At the r²SCAN level, Na5AuO4 (C2/m) (at 300 K) shows a cubic-to-harmonic force ratio in percent at classical thermal displacements of 21, a 4ph percentage of the scattering rate of heat-carrying modes of 8 and an off-diagonal contribution to lattice thermal conductivity in percent of 4.
According to r²SCAN, Ni<sub>3</sub>RhAl<sub>4</sub> (P4/mmm) has a phonon free energy F<sub>ph</sub>(50 K) of 44 meV/atom, a phonon free energy F<sub>ph</sub>(100 K) of 42 meV/atom, a phonon free energy F<sub>ph</sub>(200 K) of 30 meV/atom, a phonon free energy F<sub>ph</sub>(298 K) of 9 meV/atom, a phonon free energy F<sub>ph</sub>(600 K) of -98 meV/atom and a phonon free energy F<sub>ph</sub>(1000 K) of -298 meV/atom.
At the HSE06 with spin–orbit coupling level, electrons in Ba2InSbSe5 (Cmc21) shows a Seebeck coefficient at 600 K and a carrier concentration of 1e+18 cm⁻³ of -540 uV/K, a Seebeck coefficient at 600 K and a carrier concentration of 1e+19 cm⁻³ of -349 uV/K, a Seebeck coefficient at 600 K and a carrier concentration of 1e+20 cm⁻³ of -183 uV/K and a Seebeck coefficient at 600 K and a carrier concentration of 1e+21 cm⁻³ of -44 uV/K.
According to r²SCAN, MgPdF<sub>6</sub> (R-3) (at 600 K) has a lattice thermal conductivity (k<sub>L</sub>) of 4.8 W m-1 K-1, an isotopically pure lattice thermal conductivity of 4.8 W m-1 K-1, a κ<sub>ph</sub> with boundary scattering for 100 nm grains of 4.0 W m-1 K-1, a lattice component of thermal diffusivity of 1.5 mm²/s, a C<sub>V</sub> per unit volume of 3.24 MJ/(m³ K) and a specific-heat-weighted anharmonic phonon linewidth in percent of frequency of 4.3.
According to r²SCAN, Ca<sub>2</sub>Pt<sub>3</sub>O<sub>8</sub> (C2/m) (at 300 K) has a cubic-to-harmonic force ratio in percent at classical thermal displacements of 14, a 4ph percentage of the scattering rate of heat-carrying modes of 4 and an off-diagonal contribution to lattice thermal conductivity in percent of 1.
At the r2SCAN+U level, Ba4CoRe2O12 (R-3m) (at 300 K) shows a κ<sub>L</sub> along a in a single 100 nm grain of 2.8 W m-1 K-1, a lattice thermal conductivity κ<sub>L</sub> of an individual 100 nm crystallite along the b axis of 2.8 W m-1 K-1 and a grain-interior phonon thermal conductivity parallel to c at 100 nm grain size of 1.9 W m-1 K-1.
At the r²SCAN level, Ba5Nb4O15 (P-3m1) (remark: without LO-TO splitting) shows a highest phonon wavenumber at q = 0 (without LO–TO splitting) of 849 cm^-1.
At the r²SCAN level, SrLa<sub>4</sub>ON<sub>4</sub> (I4/m) (remark: has imaginary modes) shows a frequency of the most unstable phonon mode of -65 cm^-1, a highest phonon frequency ω<sub>max</sub> of 486 cm^-1 and a highest long-wavelength LO phonon frequency ω<sub>LO</sub> of 477 cm^-1.